DFT results

a shorted capacitor of polar (Pca21) ZrO2 (001) between WSi2(110) electrodes, 8 cation planes thick, tetragonal WSi2 strained to fit the film, abrupt single-domain model, polarization counted from cubic fluorite by r2SCAN+rVV10 (remark: this method missed its lab check; the electrode is strained by up to 7.2%; includes any change in the interface's bonding) → n-type Schottky barrier for P away from the electrode relative to P toward it -1.06 eV, eff. screening length -0.069 angstrom
a shorted capacitor of polar (Pca21) Hf0.5Zr0.5O2 (111) between Ru(0001) electrodes, 6 cation planes thick, ordered alloy, hcp Ru strained to fit the film, abrupt single-domain model, polarization counted from cubic fluorite, with Mo in place of the metal of the electrode's first plane at its top interface, at the bottom electrode by PBEsol on r2SCAN+rVV10 geometries (remark: the same calculation in r2SCAN+rVV10 missed its lab check; includes any change in the interface's bonding) → n-type Schottky barrier for P away from the electrode relative to P toward it -0.26 eV
wurtzite Al0.86B0.14N(0001) capacitor with Mo-terminated MoN(0001) electrodes under short-circuit boundary conditions, 8 cation planes thick, ordered alloy with zigzag chains of the rarer cation, NiAs-type MoN strained to fit the film, single domain by PBEsol on r2SCAN+rVV10 geometries (remark: the same calculation in r2SCAN+rVV10 missed its lab check; the electrode is strained by up to 6.4%; an interface reacted; includes any change in the interface's bonding) → n-type Schottky barrier for P away from the electrode relative to P toward it -0.18 eV
short-circuited TiN(111)/Al0.67Sc0.33N(0001)/TiN(111) capacitor with a wurtzite film and Ti-terminated electrodes, 8 cation planes thick, ordered alloy with zigzag chains of the rarer cation, rock-salt TiN strained to fit the film, abrupt single-domain model, with Ta in place of the metal of the electrode's first plane at its top interface, at the bottom electrode by RPBE on r2SCAN+rVV10 geometries (remark: the same calculation in r2SCAN+rVV10 missed its lab check; the electrode is strained by up to 5.6%; an electrode reconstructed; includes any change in the interface's bonding) → n-type Schottky barrier for P away from the electrode relative to P toward it -0.97 eV